First-principles data

compound, symmetry, case, method, remark, result, experimental value
ordered Hf0.25Zr0.75O2, P1, -, r²SCAN, doubtful, hole conductivity effective mass (directional harmonic mean) 2.613 m₀, -
HfTi3O8, Cmmm, -, PBE+U, -, hole conductivity effective mass (directional harmonic mean) 2.266 m₀, -
SnTiS4, P3m1, at p = 1.5 GPa, PBE+D3(BJ), doubtful: the gap is so narrow that the bands may be inverted, hole conductivity effective mass (directional harmonic mean) 0.608 m₀, -
BiSbTe3, Pmc21, -, PBE+D3(BJ), -, hole conductivity effective mass (directional harmonic mean) 0.147 m₀, "BiSbTe3 (R-3m): hole mass 0.14 m_e (single crystal, cyclotron mass, field normal to sample surface, p-type metallic sample, Shubnikov-de Haas oscillations)"
Pb2F2ClBr, P4mm, -, r²SCAN, doubtful, hole conductivity effective mass (directional harmonic mean) 1.384 m₀, -
BiRbO2, R-3m, -, BLYP, -, hole conductivity effective mass (directional harmonic mean) 1.849 m₀, -
AgLiF2, R-3m, -3% uniaxial deformation along [1-100], PBE+D3(BJ), -, hole conductivity effective mass (directional harmonic mean) 1.138 m₀, -
ordered Ge0.125Si0.875C, R3m, under biaxial strain of -0.8% in the (0001) plane, r²SCAN, -, hole conductivity effective mass (directional harmonic mean) 0.585 m₀; E_strain 2.594 meV/atom; mean in-plane stress σ∥ (positive = tensile) -5.021 GPa, -
AgCu7O4, P2/m, -0.75% biaxial strain in the (010) plane, GGA-PBEsol, doubtful, hole conductivity effective mass (directional harmonic mean) 0.666 m₀, -
SnZrPb2O6, P4mm, under biaxial strain of -0.75% in the (100) plane, GGA-PBEsol, doubtful, hole conductivity effective mass (directional harmonic mean) 0.951 m₀, -
InGaAl2S5O, P1, -3% biaxial strain in the (001) plane, GGA-PBEsol, -, hole conductivity effective mass (directional harmonic mean) 0.991 m₀; E_strain 15.30 meV/atom; mean in-plane stress σ∥ (positive = tensile) -4.431 GPa, -
HfSiO4, Cmmm, -, r²SCAN, -, hole conductivity effective mass (directional harmonic mean) 1.672 m₀, -
TiMgO3, C2/m, "under biaxial strain of +3% in the (001) plane, other dimensions fixed", GGA-PBEsol, -, hole conductivity effective mass (directional harmonic mean) 2.534 m₀; E_strain 19.49 meV/atom; mean in-plane stress σ∥ (positive = tensile) 9.457 GPa, -
GaAl3Cd2S8, C2, "under biaxial strain of +4.5% in the (010) plane, other dimensions fixed", r²SCAN, doubtful, hole conductivity effective mass (directional harmonic mean) 1.259 m₀, -
B8N7P, Fmm2, -, GFN1-xTB (tight binding), doubtful, hole conductivity effective mass (directional harmonic mean) 0.691 m₀, -
ZrCaLi2O4, P-3m1, -, PBE+D3(BJ), -, hole conductivity effective mass (directional harmonic mean) 1.484 m₀, -
KH2PO3S, Cm, -, GGA-PBEsol, doubtful, hole conductivity effective mass (directional harmonic mean) 7.111 m₀, -
PbSrZr2O6, R3m, on the lattice of PbCaZr2O6, GGA-PBEsol, -, hole conductivity effective mass (directional harmonic mean) 1.520 m₀, -
zinc-blende BP, F-43m, -, GFN1-xTB (tight binding), -, hole conductivity effective mass (directional harmonic mean) 0.238 m₀, -
GeO2, Cc, -, GGA-PBE, doubtful, hole conductivity effective mass (directional harmonic mean) 4.956 m₀, -
Zn4GeSiO8, I-4, -, GGA-PBE, doubtful, hole conductivity effective mass (directional harmonic mean) 2.801 m₀, -
CrCdF4, I4/mcm, -, LDA+U, doubtful, hole conductivity effective mass (directional harmonic mean) 3.590 m₀, -
B-Ta2O5, C2/c, -, r²SCAN, -, hole conductivity effective mass (directional harmonic mean) 3.905 m₀, -
Y2ScInN4, R-3m, +3% biaxial strain in the (10-10) plane, GGA-PBE, -, hole conductivity effective mass (directional harmonic mean) 0.437 m₀; E_strain 23.30 meV/atom; mean in-plane stress σ∥ (positive = tensile) 8.734 GPa, -